LAK on r2SCAN geometries predicts that SiC (polytype 3C, space group F-43m, dopant Zn, C-site dopant occupancy 3.12%, concentration 1.5×10²¹ cm⁻³) (periodic array of neutral dopants, at the undoped r2SCAN lattice, no spin-orbit coupling) (remark: not checked against measurements; the valence band edge is ill-defined) has a theoretical mean energy of the lowest minority-spin Zn p level in the gap (above the valence band edge) of 1.92 eV, a theoretical bottom of the lowest minority-spin Zn p level in the gap (above the valence band edge) of 1.67 eV, a theoretical top of the lowest minority-spin Zn p level in the gap (above the valence band edge) of 2.24 eV, a filling of the lowest minority-spin Zn p level in the gap of 50 % and a share on Zn of the lowest minority-spin Zn p level in the gap of 28 %.